DFT results

- Na₂PdC₂ (P3̄m1), under 2.5 GPa pressure: DFT (r2SCAN) electron effective mass 0.22 m₀